Zn$_{2}$SrTl$_{3}$F$_{9}$ [P$\bar{3}$m1] / r2SCAN / nearest neighbours (Zn–F) 1.99 Å / nearest neighbours (Sr–F) 2.38 Å / nearest neighbours (Tl–F) 2.82 Å
VNpCdO$_{6}$ [C2/c] / r2SCAN+U / mean Bader charge (Cd) 1.43 e / mean Bader charge (Np) 2.68 e / mean Bader charge (V) 2.26 e / mean Bader charge (O) -1.06 e